Calculated properties

Calculations on GeSnS3Se (Pm) with SCAN (remark: doubtful) yield a CBM effective mass of 0.52 m₀.